Calculated properties

With hybrid DFT (HSE06), we obtain for a pair made of a fluorine substitutional on oxygen and a scandium substitutional on hafnium in ferroelectric orthorhombic HfO$_{2}$ (energetically preferred configuration in each charge state) (remark: not checked against measurements) a relaxation volume in charge state -2 with the Fermi level at the valence band maximum of 5.2 Å3, a V$_{rel}$ (q = -2, E$_{F}$ = CBM) of 2.4 Å3, a change in formation energy per unit tensile biaxial strain in the (001) plane for charge state -2 with the Fermi level at the valence band maximum of 6 meV/% and a dE^f/dε under [100] uniaxial tension, charge state -2, E$_{F}$ = E$_{V}$ of 36 meV/%.